First-principles data

* Co3TeO6 (space group C2/c): r²SCAN+U mean electron effective mass 0.41 electron masses
* AlRuNiMn (space group F-43m): DFT (r2SCAN) colour CIELAB (L*) 79, colour CIELAB (a*) 3, colour CIELAB (b*) 7, colour CIELAB (C*) 7
* Ti3SnO8 (space group P2), 119Sn Mössbauer spectrum: DFT (r2SCAN) isomer shift against CaSnO3 or SnO2 (Sn) 0.08 mm/s, quadrupole splitting (Sn) -0.35 mm/s, field gradient Vzz (Sn) 3.91 ×10²¹ V/m², field gradient's asymmetry (Sn) 0.71
* IrCoCrMo (space group Pmmm): DFT (r2SCAN) interband ε2 (3 eV) 28, interband ε2 (5 eV) 9.0
* Ni9Nb2Sc (space group P4/mmm): DFT (r2SCAN) elastic constant (C11) 279 GPa, elastic constant (C12) 164 GPa, elastic constant (C13) 164 GPa, elastic constant (C33) 272 GPa, elastic constant (C44) 71.7 GPa, elastic constant (C66) 60.6 GPa
* Tl2RbClF2 (space group P21/m): r²SCAN+rVV10 hole mass (at 8° from c) 7.9 m_e, hole mass (across that direction) 1.1 m_e
* spinel zinc chromite: hybrid DFT (HSE06) theoretical band gap 4.59 eV
* C14H9BrN2 (space group P21): r²SCAN+rVV10 mean electron effective mass 14.00 electron masses
* Ga3ZnY4 (space group Pmm2): DFT (r2SCAN) magnetisation 0.052 T, spin polarisation at Fermi level 23 %
* Ti6IrSn (space group Amm2): DFT (r2SCAN) states at Fermi level with spin-orbit coupling 0.84 per eV per atom
* FeTaHf2 (space group P4/mmm): DFT (r2SCAN) plasma frequency 4.77 eV, rms Fermi velocity 4.58 ×10⁵ m/s, resistivity times mean free path 10.3 ×10⁻¹⁶ Ω m², lowest plasma frequency 3.57 eV, highest plasma frequency 5.26 eV, resistivity times mean free path along best axis 8.60 ×10⁻¹⁶ Ω m²
* YHS (space group P-6m2): hybrid DFT (HSE06) theoretical band gap 2.50 eV
* BaCu3Si2 (space group C2/m): DFT (r2SCAN) reflectance (450 nm) 42 %, reflectance (550 nm) 45 %, reflectance (633 nm) 49 %, reflectance (650 nm) 50 %
* vanadium monophosphide (VP) (space group Pnma): DFT (r2SCAN) mean Bader basin volume (V) 9.6 Å³, mean Bader basin volume (P) 17.5 Å³
* Ni5(SeO3)4Cl2 (space group P-1): r²SCAN+U mean electron effective mass 20.00 electron masses
* rubidium tetraperoxoniobate (Rb3Nb(O2)4) (space group I-42m): r²SCAN shifted to the HSE06 gap refractive index at 589 nm (across c) 1.69, refractive index at 589 nm (along c) 1.77